Calculated properties

r2SCAN predicts that the complex formed by a C-for-N substitution and a S-for-N substitution in wurtzite AlN (P6_3mc, No. 186) (charge +1, Cs symmetry, local vibrational mode: the only one, in a phonon gap) has a fractional contribution of the defect's carbon atom to the kinetic energy of the mode of 0.36, a fraction of the mode's kinetic energy on an Al atom 1.93 Å from the defect's C (largest fraction among 3 such atoms) of 0.09, a fractional contribution to the kinetic energy of the mode from one aluminum atom located 2.02 Å from the defect carbon of 0.05, a fraction of the mode's kinetic energy on an Al atom 1.93 Å from the defect's C (2nd largest fraction among 3 such atoms) of 0.03, a proportion of the vibrational mode's kinetic energy carried by an Al neighbour 1.93 Å away from the C of the defect (3rd greatest share of 3 such neighbours) of 0.02 and an inclination to the c axis of the motion of the carbon atom in the defect of 20 degrees.
r2SCAN gives the complex formed by an Ag-for-Zn substitution and the Li interstitial in wurtzite OZn (charge 0, Cs symmetry, local vibrational mode: the 3rd highest of 6, in a phonon gap) a fraction of the mode's kinetic energy on a nearby O atom (larger contribution of 2 such atoms) of 0.23, a fractional contribution of the defect's lithium atom to the kinetic energy of the mode of 0.19, a mode kinetic energy fraction on the smaller contributor of 2 nearby O atoms of 0.14, a fractional contribution to the kinetic energy of the mode from one oxygen atom located 1.82 Å from the defect lithium of 0.04, a fractional contribution to the kinetic energy of the mode from one oxygen atom located 1.83 Å from the defect lithium of 0.04 and a fractional contribution to the kinetic energy of the mode from one oxygen atom located 1.97 Å from the defect lithium of 0.04.